DFT results

CdCaCs₂Br₆ (space group Fm3̄m, no. 225) was studied in r²SCAN+rVV10 (remark: doubtful: it includes the strain energy of another functional's geometry), where its formation energy equals -2.04 eV atom⁻¹.
SnCuLa₃Se₇ (space group P6₃, no. 173) was studied in LDA, where its calculated energy gap equals 1.29 eV.
Within HSE06, AuIn2 (space group Fm-3m) (remark: without LO-TO splitting) is found to have a highest phonon wavenumber at q = 0 (without LO–TO splitting) of 117 1/cm.
TlCuTe₂ (space group I4̄2d, no. 122) (-0.5% isotropic strain within the (001) plane) was studied in r²SCAN+SOC, where its density of states within about 0.2 eV of the Fermi energy equals 0.084 states/eV per atom, its strain energy equals 0.285 meV/atom and its average in-plane stress (tensile positive) equals -0.268 GPa.